Computed values

Crystal	Symmetry	System	Functional	Remark	Result
2H-aluminum nitride	-	C-for-N substitution, charge state 0, 1 unpaired electron, defect density 1e20 cm⁻³, isotropic average	r2SCAN + T-matrix and Boltzmann transport	this method missed its lab check; leaves out scattering by the defect's spin or reorientation	LTC at room temperature with a 20 nm boundary MFP 30.0 W/(m·K); LTC at room temperature with a 100 nm boundary MFP 62.5 W/(m·K); LTC at room temperature with a 1000 nm boundary MFP 92.6 W/(m·K)
wurtzite BeO	P63mc	In on Be's site, charge +1, no free-carrier scattering, 1e20 defects/cm³, averaged over directions	PBEsol (partly with r2SCAN force constants) + T-matrix and Boltzmann transport	the same calculation in r2SCAN missed its lab check on dopants that give free carriers; the defect's scattering is probably a little low; from a small supercell, whose images affect the defect strongly	LTC at room temperature with a 20 nm boundary MFP 44.1 W/(m·K); LTC at room temperature with a 100 nm boundary MFP 92.3 W/(m·K); LTC at room temperature with a 1000 nm boundary MFP 132 W/(m·K)
wurtzite ZnO	P63mc	Sc on Zn's site, charge +1, no free-carrier scattering, 1e20 defects/cm³, averaged over directions	PBEsol (partly with r2SCAN force constants) + T-matrix and Boltzmann transport	the same calculation in r2SCAN missed its lab check on dopants that give free carriers; the defect's scattering is probably a little low	lattice thermal conductivity at room temperature with defect scattering from force-constant changes only 41.0 W/(m·K)
β-Si3N4	P63/m	Ga on Si's site, charge -1, no free-carrier scattering, averaged over directions	HSE06 (partly with r2SCAN force constants) + T-matrix and Boltzmann transport	the same calculation in r2SCAN missed its lab check on dopants that give free carriers; the defect's scattering is probably a little low; this method makes the pure crystal's conductivity far too high	lattice thermal conductivity at room temperature for a defect concentration of 1 × 10¹⁷ cm⁻³ 204 W/(m·K); phonon thermal conductivity at room temperature and a defect density of 1 × 10¹⁸ cm⁻³ 199 W/(m·K); phonon thermal conductivity at room temperature and a defect density of 1 × 10¹⁹ cm⁻³ 170 W/(m·K); κL at room temperature with 1 × 10²⁰ defects/cm³ 93.7 W/(m·K); lattice thermal conductivity (LTC) with 1 × 10^21 defects/cm^3 at room temperature 38.4 W/(m·K)
3C-SiC	F-43m	interstitial Cu, charge +1, no free-carrier scattering, 1e20 defects/cm³	HSE06 (partly with r2SCAN force constants) + T-matrix and Boltzmann transport	the same calculation in r2SCAN missed its lab check on dopants that give free carriers; the defect's scattering is probably a little low; may not be converged in the phonon mesh	lattice thermal conductivity κL at room temperature with the defect modeled as a massless force-constant perturbation 342 W/(m·K)
c-boron nitride	-	As at an interstitial site, q = -1, without phonon-carrier scattering	HSE06 (partly with r2SCAN force constants) + T-matrix and Boltzmann transport	the same calculation in r2SCAN missed its lab check on dopants that give free carriers; the defect's scattering is probably a little low; from a small supercell, whose images affect the defect strongly	lattice thermal conductivity at room temperature for a defect concentration of 1 × 10¹⁷ cm⁻³ 898 W/(m·K); phonon thermal conductivity at room temperature and a defect density of 1 × 10¹⁸ cm⁻³ 843 W/(m·K); phonon thermal conductivity at room temperature and a defect density of 1 × 10¹⁹ cm⁻³ 616 W/(m·K); κL at room temperature with 1 × 10²⁰ defects/cm³ 268 W/(m·K)
B3 aluminum arsenide	-	Cl-for-As substitution, [defect] = 1×10²⁰ cm⁻³, q = +2, ignoring scattering from mobile carriers	PBEsol (partly with r2SCAN force constants) + T-matrix and Boltzmann transport	the same calculation in r2SCAN missed its lab check on dopants that give free carriers; the defect's scattering is probably a little low; rough, as an atom is too loosely held to be harmonic	lattice thermal conductivity at room temperature with defect scattering from force-constant changes only 20.7 W/(m·K)
zinc-blende GeSi	F-43m, cubic	F at an interstitial site, ordered approximant, net defect charge -1 e, 1×10²⁶ defects/m³, e-ph scattering omitted	HSE06 (partly with r2SCAN force constants) + T-matrix and Boltzmann transport	the same calculation in r2SCAN missed its lab check on dopants that give free carriers; the real, disordered material conducts heat much less well	lattice thermal conductivity κL at room temperature with the defect modeled as a massless force-constant perturbation 96.3 W/(m·K)
monoclinic ZrO2	P21/c	F on O's site, threefold O site, charge +1, no free-carrier scattering, 1e20 defects/cm³, averaged over directions	r2SCAN + T-matrix and Boltzmann transport	this method missed its lab check on dopants that give free carriers; the defect's scattering is probably a little low; the host's anharmonic force constants fit less well than usual	lattice thermal conductivity at room temperature with defect scattering from force-constant changes only 10.5 W/(m·K)
cubic boron arsenide	F-43m, cubic	C-for-As substitution, q = -1, without phonon-carrier scattering	HSE06 (partly with r2SCAN force constants) + T-matrix and Boltzmann transport	the same calculation in r2SCAN missed its lab check on dopants that give free carriers; from a small supercell, whose images affect the defect strongly	lattice thermal conductivity at room temperature for a defect concentration of 1 × 10¹⁷ cm⁻³ 1600 W/(m·K); phonon thermal conductivity at room temperature and a defect density of 1 × 10¹⁸ cm⁻³ 1410 W/(m·K); phonon thermal conductivity at room temperature and a defect density of 1 × 10¹⁹ cm⁻³ 735 W/(m·K); κL at room temperature with 1 × 10²⁰ defects/cm³ 230 W/(m·K); lattice thermal conductivity (LTC) with 1 × 10^21 defects/cm^3 at room temperature 83.2 W/(m·K)
c-indium oxide	-	F at an interstitial site, q = -1, without phonon-carrier scattering	r2SCAN + T-matrix and Boltzmann transport	this method missed its lab check on dopants that give free carriers; the defect's scattering is probably a little low	lattice thermal conductivity at room temperature for a defect concentration of 1 × 10¹⁷ cm⁻³ 13.4 W/(m·K); phonon thermal conductivity at room temperature and a defect density of 1 × 10¹⁸ cm⁻³ 13.4 W/(m·K); phonon thermal conductivity at room temperature and a defect density of 1 × 10¹⁹ cm⁻³ 13.3 W/(m·K); κL at room temperature with 1 × 10²⁰ defects/cm³ 12.6 W/(m·K); lattice thermal conductivity (LTC) with 1 × 10^21 defects/cm^3 at room temperature 9.02 W/(m·K)
β-gallium oxide	-	Ta-for-Ga substitution, octahedral Ga site, +2 charge state, free-carrier scattering neglected, defect concentration 1×10²⁰ cm⁻³, directionally averaged	PBEsol (partly with r2SCAN force constants) + T-matrix and Boltzmann transport	the same calculation in r2SCAN missed its lab check on dopants that give free carriers	κL (300 K, defect mass perturbation only) 14.5 W/(m·K)
rock-salt magnesium oxide	-	C-for-O substitution, neutral defect with 2 unpaired electrons, concentration 1 × 10²⁰ cm⁻³	PBEsol (partly with r2SCAN force constants) + T-matrix and Boltzmann transport	the same calculation in r2SCAN missed its lab check; leaves out scattering by the defect's spin or reorientation; the change in the bonds probably reaches beyond the atoms calculated	LTC at room temperature with a 20 nm boundary MFP 17.5 W/(m·K); LTC at room temperature with a 100 nm boundary MFP 27.4 W/(m·K); LTC at room temperature with a 1000 nm boundary MFP 36.3 W/(m·K)
ZnInGaO4	R3m	Sc on Ga's site, ordered model, neutral, 1e20 defects/cm³, averaged over directions	r2SCAN + T-matrix and Boltzmann transport	this method missed its lab check; the real, disordered material conducts heat much less well	κL (300 K, defect mass perturbation only) 24.5 W/(m·K); lattice thermal conductivity at room temperature with defect scattering from force-constant changes only 24.2 W/(m·K)
diamond cubic Si	Fd-3m	S on Si's site, charge +1, 1 unpaired electron, no free-carrier scattering	r2SCAN + T-matrix and Boltzmann transport	this method missed its lab check on dopants that give free carriers; leaves out scattering by the defect's spin or reorientation	lattice thermal conductivity at room temperature for a defect concentration of 1 × 10¹⁷ cm⁻³ 164 W/(m·K); phonon thermal conductivity at room temperature and a defect density of 1 × 10¹⁸ cm⁻³ 156 W/(m·K); phonon thermal conductivity at room temperature and a defect density of 1 × 10¹⁹ cm⁻³ 122 W/(m·K); κL at room temperature with 1 × 10²⁰ defects/cm³ 60.7 W/(m·K)
diamond (carbon)	-	substitutional Rh, [defect] = 1×10²⁰ cm⁻³, q = +1, ignoring scattering from mobile carriers	PBEsol (partly with r2SCAN force constants) + T-matrix and Boltzmann transport	the same calculation in r2SCAN missed its lab check on dopants that give free carriers; from a small supercell, whose images affect the defect strongly	LTC at room temperature with a 20 nm boundary MFP 65.3 W/(m·K); LTC at room temperature with a 100 nm boundary MFP 182 W/(m·K); LTC at room temperature with a 1000 nm boundary MFP 353 W/(m·K)
zinc-blende GaAs	F-43m	Cl on As's site, neutral, Cl relaxed off the site, 1e20 defects/cm³	HSE06 (partly with r2SCAN force constants) + T-matrix and Boltzmann transport	the same calculation in r2SCAN missed its lab check; rough, as an atom is too loosely held to be harmonic	LTC at room temperature with a 20 nm boundary MFP 4.69 W/(m·K); LTC at room temperature with a 100 nm boundary MFP 7.36 W/(m·K); LTC at room temperature with a 1000 nm boundary MFP 9.52 W/(m·K)
monoclinic HfO2	P21/c	Sn on Hf's site, neutral, 1e20 defects/cm³, averaged over directions	HSE06 (partly with r2SCAN force constants) + T-matrix and Boltzmann transport	the same calculation in r2SCAN missed its lab check; the host's anharmonic force constants fit less well than usual	κL (300 K, defect mass perturbation only) 12.8 W/(m·K); lattice thermal conductivity at room temperature with defect scattering from force-constant changes only 12.2 W/(m·K)
α-alumina	R-3c, rhombohedral	Si at an interstitial site, defects of charge +4 at 1×10²⁰ cm⁻³, no scattering by free electrons or holes, mean over crystal directions	PBEsol (partly with r2SCAN force constants) + T-matrix and Boltzmann transport	the same calculation in r2SCAN missed its lab check on dopants that give free carriers; the defect's scattering is probably a little low	lattice thermal conductivity κL at room temperature with the defect modeled as a massless force-constant perturbation 26.6 W/(m·K)
zinc-blende BP	F-43m	As on B's site, charge +1, 1 unpaired electron, no free-carrier scattering, 1e20 defects/cm³	PBEsol (partly with r2SCAN force constants) + T-matrix and Boltzmann transport	the same calculation in r2SCAN missed its lab check on dopants that give free carriers; leaves out scattering by the defect's spin or reorientation; from a small supercell, whose images affect the defect strongly	κL (300 K, defect mass perturbation only) 171 W/(m·K); lattice thermal conductivity at room temperature with defect scattering from force-constant changes only 215 W/(m·K)
alpha-gallium nitride	-	Si-for-N substitution, defects of charge -1 at 1×10²⁰ cm⁻³, no scattering by free electrons or holes, mean over crystal directions	PBEsol (partly with r2SCAN force constants) + T-matrix and Boltzmann transport	the same calculation in r2SCAN missed its lab check on dopants that give free carriers; the change in the bonds probably reaches beyond the atoms calculated	κL (300 K, defect mass perturbation only) 219 W/(m·K)
diamond-cubic germanium	Fd-3m, cubic	substitutional S, defect charge +1, spin moment 1 μB, 1×10²⁰ defects per cm³, phonon-electron scattering not included	PBEsol (partly with r2SCAN force constants) + T-matrix and Boltzmann transport	the same calculation in r2SCAN missed its lab check on dopants that give free carriers; leaves out scattering by the defect's spin or reorientation; from a small supercell, whose images affect the defect strongly; the host's gap nearly or wholly closes in this functional; sensitive to a small gap between the defect's levels	LTC at room temperature with a 20 nm boundary MFP 6.05 W/(m·K); LTC at room temperature with a 100 nm boundary MFP 11.3 W/(m·K); LTC at room temperature with a 1000 nm boundary MFP 18.7 W/(m·K)